Formula, System, Method, Remark, Result
hydroxylated anatase TiO₂(001) surface (4.7 terminal OH/nm²), "O atom (in C2H5O; bonded to C, and to Ti of the surface; accepting an H bond from O) of the adsorbed product of the step OH* + EtOH → OEt* + H2O, coverage 0.78 per nm²", r2SCAN+rVV10, the real surface's full reconstruction is left out; the product may have lower forms, d(O–C) 1.44 Å; d(O–Ti_surf) 1.82 Å; acceptor···H separation in the H bond accepted from O–H 1.61 Å; Δz above the uppermost heavy atom of the adsorbate-free surface 0.1 Å
hydroxylated α-Al₂O₃(0001) (15.3 bridging OH/nm²), "O atom (in C5O5W; bonded to C; 2.8 Å above the adsorbate-free surface's top heavy atom; one of 4 alike) of the adsorbed product of the step W(CO)6 → W(CO)5* + CO, coverage 0.73 per nm²", r2SCAN+rVV10, the product may have lower forms, d(O–C) 1.15 Å
(0001) surface of β-Si₃N₄ with NH₂ and NH coverages of 6.0 and 6.0 nm⁻², "O atom (in a molecule with no bond to the surface; bonded to C and Si; one of 3 alike) of intact adsorbed (3-aminopropyl)triethoxysilane, coverage 0.67 per nm²", r2SCAN+rVV10, -, d(O–C) 1.43 Å; d(O–Si) 1.63 Å; Δz above the uppermost heavy atom of the adsorbate-free surface 2.7 Å
clean C54-TiSi₂(001), "O atom (bonded to C and Si, and to Ti of the surface) of intact adsorbed SiMe3(OMe), coverage 0.64 per nm²", r2SCAN+rVV10, "the thin slab distorts; the surface is metastable, as it has a lower form; at best metastable, as a reacted form is lower; a bond of the surface opens", d(O–C) 1.46 Å; d(O–Si) 1.72 Å; d(O–Ti_surf) 2.16 Å; Δz above the uppermost heavy atom of the adsorbate-free surface 2.3 Å
clean m-ZrO₂(-111), "O atom (in C4H9O; bonded to C, and to Zr of the surface; accepting an H bond from O) of reacted tBuOH (split into C4H9O (on Zr) and H (on O)), coverage 0.75 per nm²", r2SCAN+rVV10, other products may be lower, d(O–C) 1.43 Å; d(O–Zr_surf) 2.00 Å; acceptor···H separation in the H bond accepted from O–H 1.64 Å; Δz above the uppermost heavy atom of the adsorbate-free surface 0.9 Å
"hydroxylated monoclinic HfO2(-111), with 2.3 terminal OH and 2.3 bridging OH per nm²", "O atom (in C6H15O3Ti; bonded to C and Ti, and to Hf of the surface) of the adsorbed product of the step O-Ti(OiPr)3* + H2O → O-Ti(OH)(OiPr)2* + iPrOH (earlier: Ti(OiPr)4 binds at O-H and loses OiPr as iPrOH), coverage 0.76 per nm²", r2SCAN+rVV10, the product may have lower forms, d(O–C) 1.45 Å; d(O–Ti) 1.93 Å; d(O–Hf_surf) 2.24 Å; Δz above the uppermost heavy atom of the adsorbate-free surface 0.4 Å
fluorinated wurtzite-phase ZnO(10-10) carrying 11.9 F/nm², "O atom (bonded to C, and to Zn of the surface; accepting an H bond from O) of intact adsorbed hexafluoroacetylacetone (enol), coverage 0.75 per nm²", r2SCAN+rVV10, "the surface is metastable, as it has a lower form; at best metastable, as a reacted form is lower; a bond of the surface opens", d(O–C) 1.26 Å; d(O–Zn_surf) 2.04 Å; acceptor···H separation in the H bond accepted from O–H 1.68 Å; Δz above the uppermost heavy atom of the adsorbate-free surface 1.4 Å
bare Co(0001), "O atom (in C5MoO5; bonded to C; one of 3 alike) of the adsorbed product of the step Mo(CO)6 → Mo(CO)5* + CO*, coverage 1.19 per nm²", r2SCAN+rVV10, the product may have lower forms, d(O–C) 1.14 Å; Δz above the uppermost heavy atom of the adsorbate-free surface 3.6 Å